SevenNet-0+D3(BJ) (machine-learned potential) run on Na4AgCl5 (C2/m), Se substituting for Cl (site 2 of 3), 1 in 15 finished: energy of substitution = 3.23 eV
r2SCAN meta-GGA run on ordered YTe₀.₅S₀.₅ (R3m), P dopant on a Te site (P_{Te}), substitution level 1/13 finished: energy of substitution = 0.06 eV
OFR2 run on CdI2-type HfTe₂, Zn dopant on a Hf site (Zn_{Hf}), substitution level 1/9 (remark: doubtful: it includes the strain energy of another functional's geometry) finished: energy of substitution = 3.09 eV
r2SCAN+rVV10 run on Sn₅O₆ (P2₁/c), F dopant on an O site (F_{O}) (site 2 of 3), substitution level 1/24 finished: energy of substitution = 0.35 eV